Simulation summary

crystal	symmetry	functional	magnetic moment [μB/atom]
CuNi4O8	R-3m	r2SCAN	0.08